At the PBEsol level, the monoclinic Sc$_{5}$ZrP$_{6}$ (0 1 0) surface in C2/m, monoclinic (d$_{slab}$ = 5.6 Å) shows a surface energy of 1.76 J/m².
At the HSE06 level, the (100) surface of Hg2Zn3Se5 in Imm2 (8.2 Å film) shows a surface energy of 0.25 J/m².
At the PBEsol level, the monoclinic Pt$_{2}$NiCu$_{3}$ (1 0 0) surface in C2/m, monoclinic (d$_{slab}$ = 11.7 Å) shows a surface energy of 2.25 J/m².
According to r2SCAN, the (100) surface of GeO2 in C2/m (13.7 Å film) has a surface energy of 0.89 J/m².
According to HSE06, the orthorhombic PdGe (1 1 0) surface (d$_{slab}$ = 9.1 Å) (remark: doubtful: it includes the strain energy of another functional's geometry) has a surface energy of 1.24 J/m².
According to HSE12, the rhombohedral AgCl (11$\bar{2}$0) surface in R3m, rhombohedral (d$_{slab}$ = 10.4 Å) (remark: doubtful: it includes the strain energy of another functional's geometry) has a surface energy of 0.22 J/m².
At the r2SCAN level, the orthorhombic AlSn$_{4}$ (0 0 1) surface in Ccce, orthorhombic (d$_{slab}$ = 9.9 Å) (remark: doubtful: it includes the strain energy of another functional's geometry) shows a surface energy of 0.38 J/m².
At the HSE12 level, the (001) surface of K2TiBr4I2 in C2/m (12.5 Å film) (remark: doubtful: it includes the strain energy of another functional's geometry) shows a surface energy of 0.05 J/m².
At the PET-OMat-S (machine-learned potential) level, the (100) surface of Ga2PAs in Pca21 (10.2 Å film) shows a surface energy of 0.47 J/m².
According to PBEsol, the tetragonal ScZrRuIn (1 1 0) surface in P4mm, tetragonal (d$_{slab}$ = 11.4 Å) has a surface energy of 1.66 J/m².
According to PET-OMat-S (machine-learned potential), the (11-20) surface of La2Ni3Ge in P-6m2 (4.1 Å film) has a surface energy of 1.17 J/m².
At the HSEsol level, the monoclinic Hf$_{2}$CoAu (0 1 0) surface in P2$_{1}$/m, monoclinic (d$_{slab}$ = 4.2 Å) (remark: doubtful: it includes the strain energy of another functional's geometry) shows a surface energy of 2.05 J/m².